Crystal & System & Theory & Remark & Result \\
\hline
HfCp(NMe2)3 adsorbed on Si(111), with one Cl on each top Si atom & adsorbed without dissociation, 0.87/nm² & r2SCAN+rVV10 & the gap nearly closes, so it's sensitive to the cell and method & deformation energy of the surface 0.00 eV; deformation energy of the adsorbate 0.03 eV; interaction energy of the deformed adsorbate and surface -0.60 eV; nonlocal dispersion term of the adsorption energy -0.49 eV \\
(C5H5)Hf[N(CH3)2]3 adsorbed on a bare W(110) slab & adsorbed without dissociation, 0.88/nm² & r2SCAN+rVV10 & partly dissociated, with a bond stretched by over 18% & deformation energy of the surface 0.90 eV; deformation energy of the adsorbate 7.09 eV; interaction energy of the deformed adsorbate and surface -12.35 eV \\
HNMe2 adsorbed on GaN(10-10), with one NH2 on each top Ga and one H on each top N & adsorbed without dissociation, 1.01/nm² & r2SCAN+rVV10 & - & deformation energy of the surface 0.06 eV; deformation energy of the adsorbate 0.01 eV; interaction energy of the deformed adsorbate and surface -0.64 eV; nonlocal dispersion term of the adsorption energy -0.23 eV \\
H2O2 adsorbed on fluorinated bixbyite Y2O3(111) with 3.1 bridging F per nm² & adsorbed without dissociation, 0.52/nm² & r2SCAN+rVV10 & at best metastable, as a reacted form is lower in r2SCAN+rVV10 & deformation energy of the surface 0.12 eV; deformation energy of the adsorbate 0.07 eV; interaction energy of the deformed adsorbate and surface -1.55 eV; nonlocal dispersion term of the adsorption energy -0.15 eV; zero-point energy change on adsorption 0.07 eV; highest harmonic wavenumber of the adsorbate 3324 cm-1 \\
CoCp2 adsorbed on bare wurtzite ZnO(10-10) & adsorbed without dissociation, 0.75/nm² & r2SCAN+rVV10 & the gap nearly closes, so it's sensitive to the cell and method & deformation energy of the surface 0.21 eV; deformation energy of the adsorbate 0.07 eV; interaction energy of the deformed adsorbate and surface -1.58 eV; nonlocal dispersion term of the adsorption energy -0.46 eV \\
SiH2Cl2* on m-ZrO2(001) fluorinated with 7.5 bridging F per nm² & adsorbed without dissociation, 0.93/nm² & r2SCAN+rVV10 & at best metastable, as a reacted form is lower in r2SCAN+rVV10 & deformation energy of the surface 0.08 eV; deformation energy of the adsorbate 0.07 eV; interaction energy of the deformed adsorbate and surface -0.82 eV; nonlocal dispersion term of the adsorption energy -0.27 eV; zero-point energy change on adsorption 0.03 eV; highest harmonic wavenumber of the adsorbate 2334 cm-1 \\
RuO4 on a Si0.5Ge0.5(100) slab with Si-bound OH and Ge-bound H on each dimer, on alternating sides of the row & adsorbed without dissociation, 0.82/nm² & r2SCAN+rVV10 & one random arrangement of the alloy; at best metastable, as a reacted form is lower in r2SCAN+rVV10; a bond of the surface opens & deformation energy of the surface 2.39 eV; deformation energy of the adsorbate 3.39 eV; interaction energy of the deformed adsorbate and surface -8.25 eV; nonlocal dispersion term of the adsorption energy -0.25 eV; zero-point energy change on adsorption 0.02 eV; highest harmonic wavenumber of the adsorbate 977 cm-1 \\
O2 adsorbed on bare tetragonal SrTiO3(001) with TiO2 termination & adsorbed without dissociation, 0.83/nm² & r2SCAN+rVV10 & the real surface's reconstruction is left out & deformation energy of the surface 0.01 eV; deformation energy of the adsorbate 0.00 eV; interaction energy of the deformed adsorbate and surface -0.26 eV; nonlocal dispersion term of the adsorption energy -0.10 eV; zero-point energy change on adsorption 0.02 eV; highest harmonic wavenumber of the adsorbate 1613 cm-1 \\
RuCp2 adsorbed on bare Pd(111) & adsorbed without dissociation, 0.95/nm² & r2SCAN+rVV10 & partly dissociated, with a bond stretched by over 18% & deformation energy of the surface 0.20 eV; deformation energy of the adsorbate 5.60 eV; interaction energy of the deformed adsorbate and surface -7.51 eV; nonlocal dispersion term of the adsorption energy -1.09 eV \\
H2O2 adsorbed on amorphous HfO2 with 6.7 F per nm² & coverage 0.84 per nm², intact & r2SCAN+rVV10 & one small patch, and a learned potential made the glass; the surface is metastable, as it has a lower form; a bond of the surface opens & deformation energy of the surface 0.55 eV; deformation energy of the adsorbate 0.03 eV; interaction energy of the deformed adsorbate and surface -1.91 eV; nonlocal dispersion term of the adsorption energy -0.20 eV; zero-point energy change on adsorption 0.10 eV; highest harmonic wavenumber of the adsorbate 3716 cm-1 \\
EtSH adsorbed on AlN(0001), with three F for every four top Al atoms & adsorbed without dissociation, 1.00/nm² & r2SCAN+rVV10 & the slab has an unscreened polarization field; a bond of the surface opens & deformation energy of the surface 1.08 eV; deformation energy of the adsorbate 0.24 eV; interaction energy of the deformed adsorbate and surface -3.46 eV; nonlocal dispersion term of the adsorption energy -0.35 eV \\
pyridine adsorbed on bare anatase TiO2(001) & coverage 0.78 per nm², intact & r2SCAN+rVV10 & the real surface's reconstruction is left out; the surface is metastable, as it has a lower form; a bond of the surface opens & deformation energy of the surface 0.55 eV; deformation energy of the adsorbate 0.03 eV; interaction energy of the deformed adsorbate and surface -2.13 eV; nonlocal dispersion term of the adsorption energy -0.25 eV \\
β-Si3N4(0001) with 6.0 Si-H and 6.0 NH per nm² and adsorbed OH & adsorbed without dissociation, 0.67/nm² & r2SCAN+rVV10 & at best metastable, as a reacted form is lower in r2SCAN+rVV10; a bond of the surface opens & deformation energy of the surface 3.51 eV; deformation energy of the adsorbate 0.02 eV; interaction energy of the deformed adsorbate and surface -4.82 eV; nonlocal dispersion term of the adsorption energy -0.13 eV; zero-point energy change on adsorption 0.12 eV; highest harmonic wavenumber of the adsorbate 3000 cm-1 \\